formula & symmetry & case & method & surface energy [J/m2] \\
\hline
Co$_2$Ga$_8$Mn(110) slab & Cmmm, no. 65 & - & r²SCAN & 1.2 \\
CoSi$_4$(001) slab & I4/mmm, no. 139 & spin polarisation off & r²SCAN & 1.4 \\
AlBiCdTe(10$\bar{1}$4) slab & R3m, no. 160 & - & r2SCAN+rVV10 & 0.6 \\
Ag$_7$Li(113) slab & P4/mmm, no. 123 & - & r²SCAN & 1.0 \\
Pd6S & P-31c & (11-23) surface & r²SCAN & 1.3 \\
Nb5V2 & I4/mmm & (001) surface & r²SCAN & 2.5 \\
InS$_6$Y$_3$(131) slab & Cmc2$_1$, no. 36 & - & r2SCAN+rVV10 & 0.8 \\
Mo$_4$Nb$_2$W$_3$(107) slab & I4/mmm, no. 139 & - & r²SCAN & 3.3 \\
InSbSe(001) slab & Pm, no. 6 & - & r2SCAN+rVV10 & 0.1 \\
Fe$_3$MnTi$_2$(10$\bar{1}$2) slab & P6$_3$/mmc, no. 194 & - & r²SCAN & 2.5 \\
AlI3Cl6 & C2/c & (110) surface & r2SCAN+rVV10 & 0.1 \\
SrCa3Ni4(SO4)8 & C2 & (100) surface & r2SCAN+U & 0.6 \\